TM gives BaMn₂N₃ (No. 63) an average DOS within approximately ±0.4 eV of the Fermi level of 0.581 states/eV per atom.
DFT-r2SCAN predicts that W₂AlPt (No. 47) has an E_f of -0.15 eV per atom.
TASK predicts that α-nitrogen (No. 205) (-3.6% strain applied along the [110] axis) (remark: doubtful) has a hole eff. mass (directional harmonic avg.) of 8.251 m_0.
DFT-HSE06 predicts that MgCuP (P4/nmm) has an elastic stiffness c13 of 71.19 GPa, an elastic stiffness c33 of 164.0 GPa, an elastic stiffness c44 of 64.60 GPa, a Poisson's ratio νH in the Hill approximation of 0.280, a longitudinal wave speed cL in a polycrystal of 6.113 km s⁻¹ and an aggregate shear-wave velocity VS of 3.382 km s⁻¹.
DFT-HSE06 gives Nb₂Ni₃Si₄ (No. 164) (remark: doubtful: it includes the strain energy of another functional's geometry) an E_f of -0.29 eV per atom.
DFT-PBEsol predicts that UPd5Al2 (I4/mmm) (+2.25% biaxial strain in the (110) plane) has an atomic volume of 16.0 Å³ per atom.
DFT-PBEsol predicts that Ni₅CuAl₄ (No. 123) (fixed Ni₅CuGa₄ cell) has a theoretical band gap of 0.00 eV.
PBEsol+D3(BJ) gives tetrachlorosilane (No. 217) an electron band mass of 4.25 m_0.
r2SCAN+SOC gives TiV₂NbO₈ (No. 10) a magnetic moment per atom of 0.25 μB/atom.
PET-OMAD-S (machine-learned potential) predicts that MgGa₂SnN₄ (No. 25) has an atomic volume of 12.7 Å³ per atom.
DFT-r2SCAN gives HfZr₆In (No. 38) an average DOS within approximately ±0.4 eV of the Fermi level of 1.156 states/eV per atom and an energy per atom referenced to the P4/mmm atomic arrangement of 7.965 meV/atom.
HSEsol gives InB₃N₂P₂ (No. 25) (under biaxial strain of +3% in the (010) plane) a theoretical band gap of 0.65 eV.
PET-OMat-S (machine-learned potential) gives ZnHgSSe (No. 156) an E_f of -0.43 eV per atom.
rev-vdW-DF2 predicts that CaLaRu₄Ge₄ (No. 123) (fixed CaLaCo₄Ge₄ cell) has an average DOS within approximately ±0.2 eV of the Fermi level of 0.686 states/eV per atom.
HSE06+D3(BJ) predicts that C₂N₂O₆S₂ (No. 15) (P = 1.5 GPa) has an atomic volume of 12.0 Å³ per atom.
DFT-HSE06 predicts that CdHg₄Te₅ (No. 82) has a theoretical band gap of 0.20 eV. As measured, Hg0.8Cd0.2Te (alloy, F-43m) has a band gap of 0.16 eV (298 K, optical absorption).
DFT-HSE06 predicts that ZnTiF6 (R-3) has a theoretical band gap of 6.39 eV.
PET-OMat-S (machine-learned potential) gives CuSn₂Sb₃ (No. 8) (under biaxial strain of +0.5% in the (001) plane) an atomic volume of 32.8 Å³ per atom.
BEEF-vdW predicts that LaOsAl₄ (No. 51) has an atomic volume of 19.5 Å³ per atom.
PET-MAD-S 1.6+D3(BJ) (machine-learned potential) gives BaSrCaPbSe₄ (No. 2) (P2/m-ordered) an atomic volume of 30.2 Å³ per atom.
DFT-PBEsol gives Cu4Hg2SiGeS8 (Amm2) an atomic volume of 19.3 Å³ per atom.
vdW-DF2 predicts that Sr₂Y₂O₅ (No. 123) has a theoretical band gap of 2.21 eV.
MACE-MPA-0 (machine-learned potential) gives BaTiSe3 (Pm-3m) an atomic volume of 25.9 Å³ per atom.
DFT-r2SCAN predicts that KAuH₂S₂ (No. 6) has an electron band mass of 0.26 m_0.